We ran ωB97M-V//ωB97X-D3(BJ) on the reactant complex of the gas-phase protolysis WO(OH)2F2 + H2O → WO(OH)3F + HF (singlet) (remark: not checked against measurements) and found that its enthalpy relative to the separated reactants at 298 K is -63.5 kJ/mol.

When an O atom (bonded to 1 In, 2 Ga and 1 Zn; 3.33 Å from the defect) at interstitial H (charge +1; as a hydroxyl; nearest metals Ga at 2.4 Å, Zn at 2.5 Å, Ga at 2.8 Å, Zn at 2.9 Å and Ga at 3.1 Å) in amorphous phase of In-Ga-Zn-O with 3:2:1 cation stoichiometry is calculated with HSE06 on r2SCAN geometries (remark: such values missed their lab check; a learned potential made the glass), the ¹⁷O NMR quadrupolar coupling parameter C_Q is -2.26 MHz.